Calculations on a complex of C at the N position and Mg at the B position in BN (F-43m) (defect charge +1, electron spin 1/2, point symmetry ~C1) with r2SCAN on HSE06 geometries (remark: probably depends on the cell's size) yield a net spin on all the B atoms of -0.01 electrons, a net spin on all the C atoms of 0.02 electrons, a net spin on all the Mg atoms of 0.01 electrons and a net spin on all the N atoms of 0.98 electrons.